Calculated properties

Task: estimate the PET-OMAD-S (machine-learned potential) result for NbTaP2 (Imm2, #44) (+3% shear strain between [010] and [001]).
Answer: strain energy per atom 4.415 meV atom⁻¹ and σ_shear 2.998 GPa